Computed values

When a pair made of C incorporated on the B sublattice and a N vacancy defect in c-BN (charge +1, spin 1/2, about C3v symmetry, nucleus: B with 4 N at 1.56 Å, 3.7 Å from the atom with the most spin, mean of 3 alike) is calculated with hybrid DFT (HSE06) (remark: in a test radical the isotropic part was over 25% off the all-electron value), the smallest-magnitude principal value of the ¹¹B hyperfine tensor is 2.44 MHz, the principal ¹¹B hyperfine coupling constant with the second-largest absolute value is 2.67 MHz, the largest-magnitude principal value of the ¹¹B hyperfine tensor is 4.39 MHz and the core-polarization contribution to the ¹¹B isotropic hyperfine coupling constant is -0.10 MHz.